{"compound": "NiCrF6", "space_group": "R-3", "method": "MACE-MPA-0 (machine-learned potential)", "mean atomic volume [Å³/atom]": 13.4}
{"compound": "Ba2CrSbO6", "space_group": "Fm-3m", "method": "DFT-HSE06", "wavenumber of the lowest-lying optical phonon at the Brillouin zone centre (negative if imaginary) [1/cm]": 131.1}
{"compound": "PbTi2SnO6", "space_group": "Amm2", "method": "SevenNet-0 (machine-learned potential)", "mean atomic volume [Å³/atom]": 14.2}
{"compound": "LuTaSe4", "space_group": "P2/c", "system": "-2% uniaxial strain along [010]", "method": "DD-RSH-CAM", "computed band gap [eV]": 1.14}
{"compound": "TiPtGe", "space_group": "P-6m2", "method": "RPA@r2SCAN", "enthalpy of formation [eV/atom]": -0.78}
{"compound": "Al2SnSe", "space_group": "I-42d", "system": "in the Al2SnTe lattice", "method": "DFT-HSE06", "computed band gap [eV]": 0.87}
{"compound": "ThCr2Si2-type GdIr2Si2", "system": "+2% (001) biaxial strain", "method": "PET-OMat-S (machine-learned potential)", "mean atomic volume [Å³/atom]": 17.3}
{"compound": "BaSr3Mg2As4", "space_group": "Cm", "system": "ε_[001] = +0.75%, uniaxial", "method": "DFT-HSE06", "computed band gap [eV]": 1.67}
{"compound": "Pd3In", "space_group": "Pm-3m", "system": "ε_[001] = +1%, uniaxial", "method": "DFT-r2SCAN", "mean atomic volume [Å³/atom]": 16.0}
{"compound": "YIn5O9", "space_group": "Cm", "method": "r2SCAN+D3(BJ)-ATM", "mh* (harmonic average over directions) [m_e]": 1.309}
{"compound": "CsSbSe2", "space_group": "R3m", "method": "DFT-PBEsol", "wavenumber of the lowest-lying optical phonon at the Brillouin zone centre (negative if imaginary) [1/cm]": 46.98}
{"compound": "Rh2CuAl9", "space_group": "P-3m1", "method": "DFT-HSE06", "electronic density of states near the Fermi level (within about 0.4 eV) [states/eV per atom]": 0.352, "C11 [GPa]": 160.8, "C12 [GPa]": 135.5, "C13 [GPa]": 75.35, "C33 [GPa]": 201.5, "C44 [GPa]": 30.45}
{"compound": "Y3ScS4", "space_group": "Pm-3m", "method": "DFT-PBEsol", "mean atomic volume [Å³/atom]": 19.6}
{"compound": "CoPdCu2N", "space_group": "P4/mmm", "method": "PET-OMat-S (machine-learned potential)", "wavenumber of the lowest-lying optical phonon at the Brillouin zone centre (negative if imaginary) [1/cm]": 117.8}
{"compound": "Ge5S2Se3", "space_group": "I4/mmm", "method": "DFT-HSE06", "computed band gap [eV]": 0.26}
{"compound": "Nb3Mo3AgAl", "space_group": "R3", "method": "DFT-r2SCAN", "remark": "doubtful", "bulk resistivity at room temperature [micro-ohm cm]": 162.1}
{"compound": "HfNbPd4", "space_group": "Pmmm", "system": "in the TaNbPd4 lattice", "method": "DFT-PBEsol", "electronic density of states near the Fermi level (within about 0.2 eV) [states/eV per atom]": 0.622, "ħω_p (directional average) [eV]": 5.311, "mean ρ0 × λ over crystal directions [10⁻¹⁶ Ω m²]": 9.507}
{"compound": "Ti6Ru2CoNiCu2", "space_group": "I4mm", "method": "DFT-PBEsol", "mean atomic volume [Å³/atom]": 13.7}
{"compound": "Sn2TiS2Se4", "space_group": "P-3m1", "system": "+1.5% (0001) biaxial strain", "method": "rVV10", "mean atomic volume [Å³/atom]": 25.1}
{"compound": "silver", "space_group": "Fm-3m", "system": "-1.5% (111) biaxial strain", "method": "LAK", "remark": "doubtful", "energy relative to the unstrained structure [meV/atom]": 3.985}
{"compound": "LaInGe2", "space_group": "P-3m1", "method": "DFT-PBEsol", "bulk modulus B0 [GPa]": 65}
{"compound": "AsSe3S2F", "space_group": "P1", "method": "r2SCAN+D3(BJ)", "mh* (harmonic average over directions) [m_e]": 0.667, "VRH shear modulus G [GPa]": 6.90, "Young's modulus (Voigt–Reuss–Hill average) [GPa]": 17.82, "max. Γ phonon freq. (computed cell) [1/cm]": 555.5, "isotropic Poisson ratio (VRH)": 0.290}
{"compound": "chalcopyrite AgAlS2", "space_group": "I-42d", "system": "-2% uniaxial strain along [001]", "method": "PET-OMAD-S (machine-learned potential)", "energy relative to the unstrained structure [meV/atom]": 0.855, "longitudinal stress in uniaxial tension (+) or compression (−) [GPa]": -0.609}
{"compound": "SrMgAg2", "space_group": "R-3m", "method": "DFT-HSE06", "mean atomic volume [Å³/atom]": 26.9}